First-principles data

Formula & Case & Functional & Remark & Segregation energy from the same sort of site in bulk NiAl (negative if bound) (most stable site) [eV] \\
\hline
CsCl-type NiAl bicrystal with Ru-for-Ni substitution at its Σ5 (310)[001] symmetric tilt boundary & solute coverage 1.29 atoms/nm² & r2SCAN & not checked against measurements & -0.40 \\